DFT results

Compound & Symmetry & System & Method & Remark & Result \\
\hline
Pt & #225 & kink in the {100}-microfaceted close-packed step (A step) on the (111) surface, stepped and kinked (659) surface, not reconstructed, inter-kink distance = 9.7 Å, terrace width = 9.1 Å, at the Pt site coordinated by 11 atoms within 3.32 Å & DFT (PBEsol) & - & outward displacement from the bulk position normal to the vicinal surface 0.11 Å; average bond length change relative to bulk 0.4 %; ε$_d$ − E$_F$ (occupied states only) -3.10 eV \\
W & Im-3m & step along [01-1] (that of faces tilted towards (111)) on the (211) surface, unreconstructed, one layer high, from the vicinal (433) surface with terraces 6.4 Å wide, for the W atom with 13 neighbours within 3.28 Å & DFT (PBEsol) & - & outward displacement from the bulk position normal to the vicinal surface 0.12 Å; average bond length change relative to bulk -0.6 %; ε$_d$ − E$_F$ (occupied states only) -2.80 eV \\
LiF & Fm-3m & (111) surface, 16.1 Å slab, relaxed in the 1×1 cell, cut between atomic planes 1.15 Å apart, with Li outermost on one side and F on the other, on the side cut with F outermost, for the Li atom 0.95 Å below the outermost atom & r2SCAN meta-GGA & a lower structure may be missing; may depend on the slab's thickness & out-of-plane displacement Δz from the bulk site (positive outward) 0.07 Å; lateral displacement relative to the bulk-terminated position 0.00 Å; Bader effective charge Q 0.91 e; d$_{min}$(Li-F) 1.884 Å; site-resolved magnetic moment 0.00 μ_B \\
HfC & Fm-3m & (111) surface, 16.1 Å slab, relaxed in the 1×1 cell, cut between atomic planes 1.34 Å apart, with Hf outermost on one side and C on the other, on the side cut with C outermost, for the C atom 1.91 Å below the outermost atom & r2SCAN meta-GGA & r2SCAN probably overstates the clean faces' magnetism; may depend on the slab's thickness & out-of-plane displacement Δz from the bulk site (positive outward) 0.01 Å; lateral displacement relative to the bulk-terminated position 0.00 Å; Bader effective charge Q -1.68 e; minimum C-C distance 1.91 Å; site-resolved magnetic moment 0.00 μ_B \\
RuO2 & P42/mnm & (001) surface, rutile-type structure, 15.5 Å slab, relaxed in the 1×1 cell, cut between atomic planes 1.55 Å apart, with Ru and O outermost on both sides, for the O atom 1.51 Å below the outermost atom & r2SCAN meta-GGA & - & out-of-plane displacement Δz from the bulk site (positive outward) -0.04 Å; lateral displacement relative to the bulk-terminated position 0.00 Å; Bader effective charge Q -0.87 e; d$_{min}$(O-Ru) 1.897 Å \\
Co & #194 & step running along the [$\bar{1}$2$\bar{1}$0] direction on the (10$\bar{1}$0) facet, (30$\bar{3}$1) vicinal slab, no reconstruction, step height 1 layer, terrace width 11.9 Å, short first interlayer spacing on the terrace, second-lowest-energy step-edge termination (PBEsol), minimum coordination number 6 at Co, mean for Co sites of coordination number 10 within 2.92 Å & DFT (PBEsol) & - & outward displacement from the bulk position normal to the vicinal surface 0.02 Å; average bond length change relative to bulk -0.5 %; ε$_d$ − E$_F$ (occupied states only) -2.15 eV; site-resolved magnetic moment 1.66 μ_B \\
PbSe(111) & #225 & relaxed 1×1 slab with Se and Pb terminations, thickness 17.8 Å, interlayer spacing at the cut 1.78 Å, outermost Se of the Se-terminated surface & r2SCAN meta-GGA & may depend on the slab's thickness & out-of-plane displacement Δz from the bulk site (positive outward) 0.25 Å; lateral displacement relative to the bulk-terminated position 0.00 Å; Bader effective charge Q -0.65 e; d$_{min}$(Se-Pb) 2.872 Å \\
TiAl3 & I4/mmm & (001) surface, D022 structure, 17.1 Å slab, relaxed in the 1×1 cell, cut between atomic planes 2.14 Å apart, with Al outermost on one side and Ti and Al on the other, on the side cut with Ti and Al outermost, for the Al atom 0.06 Å below the outermost atom & r2SCAN meta-GGA & r2SCAN probably overstates the clean faces' magnetism & out-of-plane displacement Δz from the bulk site (positive outward) -0.10 Å; lateral displacement relative to the bulk-terminated position 0.00 Å; Bader effective charge Q -0.49 e; d$_{min}$(Al-Ti) 2.703 Å; site-resolved magnetic moment 0.00 μ_B \\
Si2N2O & Cmc21 & (110) surface, sinoite structure, axes c < b < a, 18.7 Å slab, relaxed in the 1×1 cell, cut between atomic planes 1.47 Å apart, with N outermost on both sides, for the Si atom 1.39 Å below the outermost atom & r2SCAN meta-GGA & - & out-of-plane displacement Δz from the bulk site (positive outward) 0.04 Å; lateral displacement relative to the bulk-terminated position 0.04 Å; Bader effective charge Q 3.15 e; d$_{min}$(Si-O) 1.656 Å \\
TiN & Fm-3m & open step along [11-2] on the Ti-ended (111) surface, unreconstructed, one layer high, from the vicinal (153) surface with terraces 4.5 Å wide, lowest-energy edge termination in PBEsol at midway chemical potentials, whose least coordinated atom is Ti with 3 neighbours, with 1 more N atom per period than the crystal and its terraces would have, for the Ti atom with 4 neighbours within 2.53 Å & DFT (PBEsol) & - & outward displacement from the bulk position normal to the vicinal surface -0.13 Å; average bond length change relative to bulk -3.0 %; ε$_d$ − E$_F$ (occupied states only) -3.08 eV \\
Rh & Fm-3m & (311) surface, 16.0 Å slab, relaxed in the 1×1 cell, cut between atomic planes 1.15 Å apart, for the Rh atom 2.16 Å below the outermost atom & r2SCAN meta-GGA & r2SCAN probably overstates the clean faces' magnetism & out-of-plane displacement Δz from the bulk site (positive outward) -0.02 Å; lateral displacement relative to the bulk-terminated position 0.02 Å; Bader effective charge Q 0.02 e; minimum Rh-Rh distance 2.586 Å \\
RhSi & P213 & (110) surface, B20 structure, 16.6 Å slab, relaxed in the 1×1 cell, cut between atomic planes 0.44 Å apart, with Si outermost on both sides, for the Rh atom 0.54 Å below the outermost atom & r2SCAN meta-GGA & - & out-of-plane displacement Δz from the bulk site (positive outward) -0.06 Å; lateral displacement relative to the bulk-terminated position 0.05 Å; Bader effective charge Q -0.74 e; d$_{min}$(Rh-Si) 2.398 Å \\
TaN(110) & #225 & 15.5 Å slab, relaxed in a 1×1 cell, cleaved through a shared atomic plane, Ta-terminated face (opposite face N-terminated), Ta atom 1.38 Å below the topmost atom & r2SCAN meta-GGA & in r2SCAN the structure is unstable, or nearly so, even before it's strained; may depend on the slab's thickness; r2SCAN probably overstates the clean faces' magnetism; the clean faces are a reconstruction, which may need heat to form; the slab may have begun to change phase, so it may depend on the thickness; the slab has begun to turn into another phase & out-of-plane displacement Δz from the bulk site (positive outward) 0.00 Å; lateral displacement relative to the bulk-terminated position 0.20 Å; Bader effective charge Q 1.40 e; d$_{min}$(Ta-N) 2.076 Å \\
AlRu & #221 & step kink (step edge ∥ [1$\bar{1}$1]) on the (110) surface, no reconstruction, vicinal (10 7 $\bar{2}$) cell with kinks every 12.0 Å along the step and 8.9 Å terraces, kink missing 0.5 Al atoms compared with bulk plus terraces, mean over Al with coordination number 10 at a 3.09 Å cutoff & DFT (PBEsol) & - & outward displacement from the bulk position normal to the vicinal surface -0.02 Å; average bond length change relative to bulk -0.2 % \\
WSi$_2$(111) & #139 & C11b structure, 16.3 Å slab, Si-terminated on both sides, cleaved at the 0.37 Å interlayer spacing, relaxed in a 1×1 cell, Si atom 0.96 Å below the topmost atom & r2SCAN meta-GGA & - & out-of-plane displacement Δz from the bulk site (positive outward) -0.04 Å; lateral displacement relative to the bulk-terminated position 0.04 Å; Bader effective charge Q -0.20 e; minimum Si-Si distance 2.336 Å \\
HfO$_2$(101) & #14 & baddeleyite structure, a < b < c, β = 100°, 16.8 Å slab, relaxed in the 1×1 cell, cleaved between atomic planes 1.10 Å apart, O-terminated on both sides, for the O atom 0.21 Å below the outermost atom & r2SCAN meta-GGA & - & out-of-plane displacement Δz from the bulk site (positive outward) -0.03 Å; lateral displacement relative to the bulk-terminated position 0.18 Å; Bader effective charge Q -1.32 e; d$_{min}$(O-Hf) 2.039 Å \\
MoP(10$\bar{1}$0) & #187 & WC structure type, 16.8 Å relaxed slab, surface cell 1×1, cleavage spacing 1.87 Å, P/Mo terminated faces, at the Mo-terminated surface the Mo atom lying 0.92 Å below the outermost atom & r2SCAN meta-GGA & r2SCAN probably overstates the clean faces' magnetism & out-of-plane displacement Δz from the bulk site (positive outward) -0.98 Å; lateral displacement relative to the bulk-terminated position 1.59 Å; Bader effective charge Q 0.70 e; d$_{min}$(Mo-P) 2.447 Å; site-resolved magnetic moment 0.22 μ_B \\
Al$_3$Zr(110) & #139 & D023 structure, 17.0 Å slab, relaxed in the 1×1 cell, a cut that shares one atomic plane's atoms between the two sides, with Al outermost on both sides, for the Zr atom 1.22 Å below the outermost atom & r2SCAN meta-GGA & r2SCAN probably overstates the clean faces' magnetism & out-of-plane displacement Δz from the bulk site (positive outward) -0.03 Å; lateral displacement relative to the bulk-terminated position 0.07 Å; Bader effective charge Q 0.89 e; d$_{min}$(Zr-Al) 2.795 Å \\
VSi2 & P6222 & (10-11) surface, C40 structure, 16.7 Å slab, relaxed in the 1×1 cell, a corrugated cut whose sides interlock by 0.03 Å, with Si outermost on both sides, for the V atom 1.57 Å below the outermost atom & r2SCAN meta-GGA & r2SCAN probably overstates the clean faces' magnetism & out-of-plane displacement Δz from the bulk site (positive outward) 0.00 Å; lateral displacement relative to the bulk-terminated position 0.03 Å; Bader effective charge Q 0.86 e; d$_{min}$(V-Si) 2.441 Å \\
Al$_3$Ni$_2$(01$\bar{1}$2) & #164 & D513 structure, 15.9 Å slab, relaxed in the 1×1 cell, cut between atomic planes 1.83 Å apart, with Ni and Al outermost on both sides, for the outermost Al atom & r2SCAN meta-GGA & the indices depend on the axes' setting, which may be turned 180° about c from the usual one & out-of-plane displacement Δz from the bulk site (positive outward) 0.17 Å; lateral displacement relative to the bulk-terminated position 0.06 Å; Bader effective charge Q 1.54 e; d$_{min}$(Al-Ni) 2.4 Å \\
ZrC(111) & #225 & asymmetric 16.3 Å slab cleaved across an interlayer gap of 1.36 Å to expose zirconium and carbon faces, positions optimized in the 1×1 cell, carbon face, C lying 1.06 Å deeper than the outermost atom & r2SCAN meta-GGA & may depend on the slab's thickness; r2SCAN probably overstates the clean faces' magnetism; the clean faces are a reconstruction, which may need heat to form & out-of-plane displacement Δz from the bulk site (positive outward) -1.85 Å; lateral displacement relative to the bulk-terminated position 0.94 Å; Bader effective charge Q -1.29 e; minimum C-C distance 1.333 Å; site-resolved magnetic moment 0.02 μ_B \\